Computed values

RPBE predicts that orthorhombic B2 Co1 Fe2 Ni1 in Fmm2 (+2.25% (001) biaxial strain, out-of-plane dimension fixed) has a net spin moment of 0.80 μ_B/atom.
PBEsol predicts that RhCuAl4 in P4/mmm has an average volume per atom of 16.3 Å³ per atom.
optB88-vdW predicts that orthorhombic Cd4 S1 Se2 Te1 in Pmm2 (under uniaxial strain of +2% in the [010] direction, other dimensions fixed) has a ΔE vs. the undeformed cell of 2.606 meV/atom and a stress along the uniaxial loading direction (positive for tension) of 1.355 GPa.
PBEsol predicts that tetragonal Au1 Ni2 in I4/mmm (remark: without LO-TO splitting) has a highest-frequency Γ mode without LO–TO splitting of 236 cm⁻¹.